DFT results

HSE06+D3 run on cesium manganese bromide (P63/mmc, #194) (remark: in its own antiferromagnetic order) finished: magnetization M = 0.00 μB per atom
DFT-PBE run on GdNi (Cmcm, #63) (remark: in its own antiferromagnetic order) finished: magnetization M = 0.00 μB per atom; vs measured: saturation moment per atom 3.7 μB (bulk magnetization)